MgAlGaSnAs4 (I-4), P = 2 GPa | DFT-HSE06 | lattice parameter a 5.796 angstrom | c-axis lattice parameter 11.64 angstrom | calculated density 4.583 g cm⁻³ | mean nearest-neighbor separation 2.485 angstrom | shortest Sn–neighbor distance in the first coordination shell 2.585 angstrom | largest Sn–ligand distance in the first coordination shell 2.585 angstrom
Ni5Pd3Ag2 (C2) | DFT-HSE06 (remark: doubtful: the cell isn't fully relaxed) | cell volume per atom 14.2 Å3/atom